First-principles data

Compound  Space group  Case  Method  Result
Cu4OSe  P-43m  -  r²SCAN+rVV10  energy of formation -0.18 eV per atom
NiAs-type CrSb  -  -  DFT-LDA  net moment 1.35 μB per atom
NbWS2Se2  P3m1, no. 156  neutral sulfur-site vacancy (next to 3 Nb), 24 atoms/cell  PBE+D3(BJ)  density of states within about 0.4 eV of the Fermi level 0.304 states/eV per atom
ordered Al0.5Ga0.5N  P4/mmm, no. 123  -  PET-OMat-S (machine-learned potential)  energy of mixing from AlN and GaN in the Fm-3m structure 38.27 meV/atom